Calculated properties

r2SCAN+rVV10 predicts that KAuPaTe3 (space group Cmcm) has an effective mass of electrons of 6.10 m0.
DFT (r2SCAN) gives Sc2Pd4GaAl (space group P4/mmm, No. 123) an average Bader volume per Sc atom of 9.9 Å3, an average Bader volume per Pd atom of 20.8 Å3, an average Bader volume per Ga atom of 14.9 Å3 and an average Bader volume per Al atom of 9.6 Å3.
DFT (r2SCAN) predicts that NiUS3 (space group Pnma, No. 62) has a density of states at the Fermi level with spin-orbit coupling of 0.09 per eV per atom.
DFT (r2SCAN) predicts that Sr3PdIn3Sn2 (space group P-62m, No. 189) has a Drude plasma frequency of 3.28 eV, a square root of the mean-square Fermi velocity of 5.54 ×10⁵ m/s, a product of resistivity and mean free path of 26.9 ×10⁻¹⁶ Ω m², a lowest Drude plasma frequency of 3.03 eV, a largest intraband plasma frequency of 3.40 eV and a ρλ along the most favorable axis of 26.5 ×10⁻¹⁶ Ω m².
DFT (r2SCAN) predicts that RbNpN2 (space group C2/m, No. 12) has a ΔE_hull of 0.0 meV per atom, a cohesive energy of 4.75 eV/atom, a crystal density of 7.82 g/cc and a ΔHf (incl. SOC) of -1.094 eV/atom.
DFT (r2SCAN) gives CdC7H2O6·3H2O (space group P1) an E_form of -0.8 eV/atom.
DFT (r2SCAN) predicts that Mg2Rh5CuSi2 (space group P4/mbm) has an average Bader volume per Mg atom of 5.7 Å3, an average Bader volume per Rh atom of 20.2 Å3, an average Bader volume per Cu atom of 11.8 Å3 and an average Bader volume per Si atom of 9.5 Å3.
DFT (r2SCAN) predicts that NdZn3 (space group Pnma, No. 62) has a PDOS(EF) of neodymium 5d orbitals per eV per atom of Nd of 1.21 and a PDOS(EF) of zinc 3d orbitals per eV per atom of Zn of 0.010.
DFT (r2SCAN) predicts that Mg5In6Ga (space group Immm) has a Drude plasma frequency of 7.57 eV, a square root of the mean-square Fermi velocity of 11.8 ×10⁵ m/s, a product of resistivity and mean free path of 10.5 ×10⁻¹⁶ Ω m², a lowest Drude plasma frequency of 6.90 eV, a largest intraband plasma frequency of 7.96 eV and a ρλ along the most favorable axis of 9.68 ×10⁻¹⁶ Ω m².
DFT (r2SCAN) predicts that Y2CuAg (space group P4/mmm, No. 123) has a product of resistivity and electron mean free path along the least favourable axis of 12.8 ×10⁻¹⁶ Ω m².
DFT (r2SCAN) gives KYb(BH4)4 (space group C2/c, No. 15) an elastic constant C46 of -0.1 GPa.
DFT (r2SCAN) predicts that Hf2ZnGa (space group Amm2, No. 38) has a Drude plasma frequency of 4.89 eV, a square root of the mean-square Fermi velocity of 5.27 ×10⁵ m/s, a product of resistivity and mean free path of 11.3 ×10⁻¹⁶ Ω m², a lowest Drude plasma frequency of 3.95 eV, a largest intraband plasma frequency of 6.33 eV and a ρλ along the most favorable axis of 7.02 ×10⁻¹⁶ Ω m².
DFT (r2SCAN) predicts that SrAl5 (space group P6/mmm, No. 191) has an average Bader volume per Sr atom of 19.5 Å3 and an average Bader volume per Al atom of 20.9 Å3.
DFT (r2SCAN) predicts that Cu2Ag4Au5 (space group Pbam, No. 55) has an average Bader volume per Cu atom of 11.3 Å3, an average Bader volume per Ag atom of 15.9 Å3 and an average Bader volume per Au atom of 19.0 Å3.
r2SCAN+rVV10 predicts that AgUBr5 (space group C2/c, No. 15) has a hole density-of-states effective mass of 4.0 m0, a valence-band effective DOS at room temperature of 2e+20 cm^-3, a separation of the two highest valence bands in the VBM spin channel of 0.01 eV and an energy separation between the spin-up and spin-down valence-band maxima of 0.73 eV.
DFT (r2SCAN) predicts that Zr3Zn4Sn2 (space group C2/m, No. 12) has an E_form of -0.4 eV/atom.
DFT (r2SCAN) predicts that SrTiGeO5 (space group C2/c, No. 15) has an elastic constant C11 of 200 GPa, an elastic constant C12 of 71.3 GPa, an elastic constant C13 of 67.6 GPa, an elastic constant C22 of 275 GPa, an elastic constant C23 of 86.1 GPa and an elastic constant C33 of 246 GPa.
DFT (r2SCAN) gives NiRuIr (space group Ama2) a volume of 13 Å³/atom.
r2SCAN+rVV10 gives SbAs3 (space group R-3m, No. 166) a shortest As–As bond length of 2.50 angstrom and a Sb–As nearest-neighbor distance of 2.73 angstrom.
r2SCAN+rVV10 gives AuIn2Te4 (space group P3m1, No. 156) a wavelength at the reflectance minimum of 700 nm and a reflectance at the dip of 28 %.
DFT (r2SCAN) gives Sr2PtAg3Sn4 (space group P-4m2) a Pt 5d orbital occupancy per atom of 9.2, an occupied Pt 5d band center relative to the Fermi level of -3.15 eV, an Ag 4d orbital occupancy per atom of 9.8, an occupied Ag 4d band center relative to the Fermi level of -5.36 eV, a Sn 5s orbital occupancy per atom of 1.6 and an occupied Sn 5s band center relative to the Fermi level of -7.45 eV.
DFT (r2SCAN) gives Sr3Co3N5 (space group P-1, No. 2) a logarithmic derivative of the magnetic moment with respect to volume of 0.75 and a bulk modulus (K) of 108 GPa.
DFT (r2SCAN) gives Y2Pt2Ga3 (space group C2/m, No. 12) a reflectivity (450 nm) of 49 %, a reflectivity (550 nm) of 51 %, a reflectivity (633 nm) of 57 % and a reflectivity (650 nm) of 58 %.
DFT (r2SCAN) gives FeNi4Cu3 (space group I4/mmm) a perceptual lightness L* of 85, an a* value of 1, a b* (CIELAB color) of 3 and a colour coordinate C* (CIELAB) of 3.